Simulation summary

crystal; space group; case; functional; remark; result
amorphous GaZnO_x (Ga/Zn = 1/5); -; Zn atom (bonded to 4 O at 1.95 to 2.05 Å), defect-free, melt-quenched sample 5; HSE06 on r2SCAN geometries; "such values missed their lab check; a learned potential made the glass"; ⁶⁷Zn C_Q 22.8 MHz
wet-etch step in which aqueous F⁻ breaks the Si-Ge bond of the SiGe cluster model SiH2(GeH3)-GeH3; -; A-type (associative) path, +1 explicit H2O, 1 M etchant; LC-ωPBE-D3(BJ)/SMD//B3LYP-D4; "this method missed its lab check; no saddle was found, so a constrained structure stands in for it; with so few waters the separated reactants lie too high, so the etchant seems too reactive"; "Gibbs energy of the Si–Ge cleavage transition state (TS2) at 25 °C measured from the reactants at infinite separation 50.3 kJ/mol; relative Gibbs energy of the third transition state (Si-O bond formation, 25 °C, separated reactants = 0) 58.1 kJ/mol"
zinc-blende GaAs; F-43m; Na on Ga's site, net spin 1 μB at charge -1 and 0 μB at charge -2; HISS; such values missed their lab check; "1D effective phonon energy ħΩ, charge -1, -1/-2 CCD 12 meV; reorganisation energy λ for q = -2, starting at the q = -1 equilibrium geometry 0.29 eV; Huang–Rhys factor on the q = -2 potential energy surface, starting from the q = -1 structure 25; 1D effective phonon energy ħΩ, charge -2, -1/-2 CCD 11 meV; photoluminescence linewidth at 0 K for recombination of a conduction-band electron with the defect in charge state -1 0.12 eV"
uncoated RuAl(110) substrate; -; ordered monolayer of the thiol C6H5F9S (R-SH → RS* + ½ H2, R = 1H,1H,2H,2H-perfluorohexyl); r2SCAN+rVV10 on rev-vdW-DF2 geometries; "this kind of calculation missed its lab check; r2SCAN+rVV10's magnetism here may be an artefact"; most stable coverage by energy per molecule (among 2.28, 2.66 and 3.19) 3.19 molecules/nm²